Q: What does WC give for the (111) surface of Nb3Sn (space group Pm-3m) (7.2 Å film) (remark: doubtful: it includes the strain energy of another functional's geometry)?
A: The surface energy is 1.80 J/m².

Task: estimate the DFT (PBEsol) result for Ba2ZrSnO6 (space group P4/mmm).
Answer: ΔE$_{f}$ -2.90 eV per atom